DFT results

crystal & space group & case & method & calculated E_g [eV] & expt. \\
\hline
ScPt₂Sn & P6₃/mmc, no. 194 & - & GGA-PBEsol & 0.00 & - \\
hafnium disulphide & Pnma, no. 62 & - & GGA-PBEsol & 0.20 & HfS2 (P-3m1): band gap = 1.96 eV \\
Sc₃PdGa₂ & P4/mmm, no. 123 & - & mBEEF & 0.00 & - \\
CuGeF₆ & P1̄, no. 2 & (001) in-plane biaxial strain of -1% & GGA-PBEsol & 0.35 & - \\